LDA gives Sn2AsF (Pmn21, no. 31) (remark: doubtful: it includes the strain energy of another functional's geometry) an enthalpy of formation of -0.81 eV atom⁻¹.